- alpha-TeO2 in P41212, Gd on Te's site: DD-RSH-CAM r$_{min}$(Gd–O), charge state q = +3 2.24 Å, off-centre displacement of the Gd atom at charge +3 1.01 Å, r$_{min}$(Gd–O), charge state q = +2 2.27 Å, off-centre displacement of the Gd atom at charge +2 0.94 Å, r$_{min}$(Gd–O), charge state q = +1 2.24 Å, off-centre displacement of the Gd atom at charge +1 0.67 Å